Calculated properties

With ωB97M-V with measured sublimation enthalpies and rev-vdW-DF2's formation energy of the solid, we obtain for the reaction Sc(acac)3(g) + SiH2I2(g) → ScSi(s) + 9/2 C2H2(g) + 6 CO(g) + 7 H2(g) + 2 I(g) (acac: acetylacetonate) (remark: this method missed its lab check) a reaction enthalpy at 298 K of 24.32 eV. With CCSD(T) with measured sublimation enthalpies and rev-vdW-DF2's formation energy of the solid, we obtain for the reaction 5 MoOCl4(g) + 4 Si2Cl6(g) + 17 H2(g) → Mo5Si3(s) + 5 SiCl4(g) + 24 HCl(g) + 5 H2O(g) a reaction enthalpy at 298 K of -5.66 eV. Calculations on the reaction Rh(acac)3(g) + 15/16 Si2H6(g) → Rh(s) + 15/8 SiH3OC(CH3)(CHC(CH3)(O))(g) + 9/8 CHCOH(g) + 1.406 C2H4(g) + 9/16 CO2(g) (acac: acetylacetonate) with ωB97M-V with measured sublimation enthalpies (remark: this method missed its lab check) yield a reaction enthalpy at 298 K of 2.30 eV. With ωB97M(2) with measured sublimation enthalpies, we obtain for the reaction Ni(EtCp)2(g) + 5/3 (CH3)2NNH2(g) → Ni(s) + 7 C2H4(g) + 10/3 HCN(g) (remark: the same calculation in ωB97M-V missed its lab check) a reaction enthalpy at 298 K of 5.87 eV. With ωB97M(2) with measured sublimation enthalpies, we obtain for the reaction Cu(hfac)(vtms)(g) + 7 (CH3)2NNH2(g) → Cu(s) + vtms(g) + 7 CH3NCH2(g) + 3 HCN(g) + 2 CO(g) + 13/2 H2(g) + 2 N2(g) + 6 HF(g) (hfac: hexafluoroacetylacetonate, vtms: vinyltrimethylsilane, SiC5H12) (remark: the same calculation in ωB97M-V missed its lab check) a reaction enthalpy at 298 K of 2.45 eV. With ωB97M(2) with measured sublimation enthalpies and rev-vdW-DF2's formation energy of the solid, we obtain for the reaction Co(acac)2(g) + 5 SiH2Cl2(g) → CoSi2(s) + 3 SiCl2(g) + 3 C2H2(g) + 4 CO(g) + 7 H2(g) + 4 HCl(g) (acac: acetylacetonate) (remark: the same calculation in ωB97M-V missed its lab check) a reaction enthalpy at 298 K of 16.71 eV. With ωB97M(2) with measured sublimation enthalpies and rev-vdW-DF2's formation energy of the solid, we obtain for the reaction 5 TiCl4(g) + 3 SiCl4(g) + 16 H2(g) → Ti5Si3(s) + 32 HCl(g) (remark: the same calculation in ωB97M-V missed its lab check) a reaction enthalpy at 298 K of 23.13 eV. Calculations on the reaction 2/3 Al(CH3)3(g) + MoO2I2(g) → Mo(s) + 2/3 AlI3(g) + 2 CO(g) + 3 H2(g) with ωB97M(2) with measured sublimation enthalpies (remark: the same calculation in ωB97M-V missed its lab check) yield a reaction enthalpy at 298 K of 1.28 eV. With CCSD(T) with measured sublimation enthalpies, we obtain for the reaction Ir(hfac)(CO)2(g) + 1/2 SiH(CH3)3(g) → Ir(s) + 1/2 Si(CH3)3(OC(CF3)(CHC(CF3)(O)))(g) + 1/2 Hhfac(g) + 2 CO(g) (Hhfac: hexafluoroacetylacetone (enol), hfac: hexafluoroacetylacetonate) a reaction enthalpy at 298 K of 0.43 eV. Calculations on the reaction 2 Ni(dmap)2(g) + SiH2I2(g) → Ni2Si(s) + 2 Hdmap(g) + 2 CH3N(CH3)CH2C(CH3)O(g) + H2(g) + I2(g) (Hdmap: 1-dimethylamino-2-propanol, dmap: 1-dimethylamino-2-propoxide) with ωB97M(2) with measured sublimation enthalpies and rev-vdW-DF2's formation energy of the solid (remark: the same calculation in ωB97M-V missed its lab check) yield a reaction enthalpy at 298 K of 1.44 eV. Calculations on the deposition of solid TiSi by TiI4(g) + SiCl4(g) + 4 H2(g) → TiSi(s) + 4 HCl(g) + 4 HI(g) with ωB97M(2) with measured sublimation enthalpies and rev-vdW-DF2's formation energy of the solid (remark: the same calculation in ωB97M-V missed its lab check) yield a reaction enthalpy at 298 K of 5.55 eV. With CCSD(T) with measured sublimation enthalpies and rev-vdW-DF2's formation energy of the solid, we obtain for the reaction NiCp(NO)(g) + 2 SiH3N(CH3)2(g) → NiSi2(s) + CpH(g) + 2 CH3NCH2(g) + H2(g) + NH3(g) + H2O(g) a reaction enthalpy at 298 K of -2.01 eV. Calculations on the reaction Ru(chd)(CO)3(g) + 1/3 O3(g) → Ru(s) + C6H6(g) + 3 CO(g) + H2O(g) (chd: 1,3-cyclohexadiene) with ωB97M-V with measured sublimation enthalpies (remark: this method missed its lab check) yield a reaction enthalpy at 298 K of -2.08 eV. With ωB97M-V with measured sublimation enthalpies, we obtain for the net deposition reaction WBr5 (g) + 5⁄2 CH3OH (g) -> W (s) + 5⁄2 HCHO (g) + 5 HBr (g) (remark: this method missed its lab check) a reaction enthalpy at 298 K of 2.31 eV. With ωB97M(2) with measured sublimation enthalpies and rev-vdW-DF2's formation energy of the solid, we obtain for the reaction 3 MoBr$_4$(g) + 13 SiCl$_4$(g) + 8 H$_2$(g) -> Mo$_3$Si(s) + 12 SiBrCl$_3$(g) + 16 HCl(g), per formula unit of Mo$_3$Si (remark: the same calculation in ωB97M-V missed its lab check) a reaction enthalpy at 298 K of 2.64 eV. Calculations on the reaction Cu(P(CH3)3)(acac)(g) + 34 Al(CH3)2Cl(g) → CuAl2(s) + 15 AlH(CH3)2(g) + 17 Al(CH3)Cl2(g) + P(CH3)3(g) + CH2CCHCCH(g) + 3/2 C2H2(g) + 2 CO(g) + 16 CH3(g) (acac: acetylacetonate) with CCSD(T) with measured sublimation enthalpies and rev-vdW-DF2's formation energy of the solid yield a reaction enthalpy at 298 K of 46.78 eV.